Task: estimate the TM result for CaIn2S4 [R3m] (remark: doubtful).
Answer: hole mass (harmonic mean over directions) 1.625 m_e